Simulation summary

Compound; Symmetry; System; Functional; Remark; Result
CH6F6N3As; No. 166; at p = 6 GPa; HSE06+D3(BJ); -; volume per atom 8 Å³/atom
BaAg2CuF8; No. 82; at p = 15 GPa; DFT (r2SCAN); doubtful: two programs disagree under PBEsol; "shortest F nearest-neighbour distance 1.883 Å; maximum distance from F to its first-shell neighbors 1.921 Å"
Mo3NbSe8; No. 187; -; rMS-RPBEl; -; density of states within about 0.4 eV of the Fermi energy 0.230 states/eV per atom
VB4; No. 71; constrained to the MnB4 lattice; DFT (r2SCAN); -; density of states within about 0.2 eV of the Fermi energy 0.282 states/eV per atom